Simulation summary

| compound | case | method | remark | ε(0/-2) − E_VBM, 4H-SiC [eV] |
|---|---|---|---|---|
| O interstitial near the SiO₂/4H-SiC(11̄00) interface | 0.1 Å into the amorphous SiO2 from interface 2, bonded to 3 Si at charge +2, bonded to 2 Si at charge -2 | TASK | one site in one model; its rebonding leaves an atom further out short of a bond; its depth differs with its charge; the same calculation in HSE06 missed its lab check | 2.52 |